Compound & Case & Functional & Remark & Result \\
\hline
amorphous In-Ga-Zn oxide (In:Ga:Zn = 1:3:2) & O atom (of a hydroxyl; neighbours Zn at 2.05 Å (which has 4 O), Zn at 2.15 Å (4 O), In at 2.30 Å (5 O); H at 0.970 Å; 0.97 Å from the defect) at interstitial H (charge -1; as a hydroxyl; nearest metals Zn at 2.6 Å, Zn at 2.7 Å, Ga at 2.7 Å, In at 2.8 Å and Ga at 2.9 Å) & r2SCAN & such values missed their lab check; a learned potential made the glass; metals trap two of the electrons, and in HSE06 such forms are almost never as stable as charge +1 & ¹⁷O QCC (C_Q) -5.18 MHz; asymmetry parameter η of the electric field gradient tensor 0.46 \\
Cu(CH3CH(CH2)CH3) adsorbed on Al/Cu-terminated η2-CuAl(001) (axes b < c < a) & - & rev-vdW-DF2 & - & net adsorbate charge (Bader partitioning of the electron density) -1.01 e; adsorbate-induced work function change, one adsorbate per 1.23 nm² -0.15 eV; ω_max of the adsorbate (harmonic) 2998 cm⁻¹ \\
bare wurtzite ZnO(10-10) & reaction SiH2Cl2 → SiH2Cl* + Cl* (dissociative adsorption), 1.34 nm² cell & RPBE//r2SCAN+rVV10 & not checked against measurements; the path is probably at a poor site & ΔE_rxn (separated reactants → product) -1.32 eV \\
fluorinated m-HfO2(-111) at a coverage of 18.3 F atoms nm⁻² & surface Hf atom (bonded to 4 O and 4 F; 2.4 Å below the adsorbate-free surface's top heavy atom; one of 3 alike) beside intact adsorbed Ta(NMe2)5, at a coverage of 0.76/nm² & r2SCAN ΔSCF on r2SCAN+rVV10 geometries & its lab check passed, but had no case like this; the surface is metastable, as it has a lower form; its calibration, in a metal, may not carry over; a bond of the surface opens; less sure, as electrons probably drifted into a level that the hole pulls down; less sure for a transition metal in a compound & binding energy E_b of the hafnium 4f7/2 level with respect to the vacuum level of the surface without adsorbates (calibrated to one measured line) 24.53 eV \\
alpha-quartz germanium dioxide & Ar interstitial defect & HSE06 & the carriers may be the host's own; a lower state may be missing; this method missed its lab check & lowest stable charge state q 0.00 e \\
La2Si2O7 (amorphous) & one Kr atom, bottleneck of one cell, d(center–nearest atom) = 1.67 Å in the unperturbed host, guest–host d_min = 2.85 Å for Kr···O & r2SCAN on r2SCAN+rVV10 geometries & not checked against measurements; a learned potential made the glass; bonds of the glass change; a lower path may be missing; the top is approximate, as no saddle converged & permeation energy barrier ΔE_perm (top of the easiest pathway through the glass, with the free gas as zero) 3.55 eV; activation energy for diffusion, from the most stable site to the top of the easiest path through the glass 2.09 eV \\
Si40C44H60 model of a-SiC:H at 42 at% H & reaction Si-H + HBr → Si-Br + H2 of one molecule with one Si-H bond, single representative site, d(Si–H) = 1.49 Å, attacked Si coordination: 2 H + 2 C, leaving H coordination: 1 Si & transition-state theory on r2SCAN+rVV10 & not checked against measurements; the glass is a bond-switching model; may be several orders of magnitude too high; no tunnelling or back reaction & intrinsic rate constant at 25 °C with the molecule in place at the bond (log10 of the value in s⁻¹) -6.1; common logarithm of the rate per bond in s⁻¹ at sorption equilibrium with 1 bar of gas at 25 °C -20.8 \\
TiN(100) (clean surface) & C atom (in CO; bonded to O, and to Ti of the surface) of the adsorbed product of the step CCTBA → CO* + C11H10Co2O5* (CCTBA dissociates at its Co-C bond), at a coverage of 0.86/nm² & r2SCAN ΔSCF on r2SCAN+rVV10 geometries & not checked against measurements; the product may have lower forms & core-level C 1s binding-energy shift (relative to C bonded to O and Co in gaseous CCTBA, a mean over 6 such atoms, after adding the adsorbate-free surface's work function) -4.60 eV; initial-state part of the C 1s shift (relative to C bonded to O and Co in gaseous CCTBA, a mean over 6 such atoms, after adding the adsorbate-free surface's work function) -1.22 eV; final-state (screening) part of the C 1s shift (relative to C bonded to O and Co in gaseous CCTBA, a mean over 6 such atoms, after adding the adsorbate-free surface's work function) -3.38 eV \\